{"formula": "Na3ClBr2", "sg": "P-3m1", "case": "at 0.5 GPa", "xc": "DFT (PBEsol)", "low-frequency dielectric constant": 6.1}